Simulation summary

| Crystal | Symmetry | Functional | Remark | Total-energy difference E − E_R3 [meV per atom] |
|---|---|---|---|---|
| NaLaZr₂O₆ | C2/c | N12 | doubtful: it includes the strain energy of another functional's geometry | 92.42 |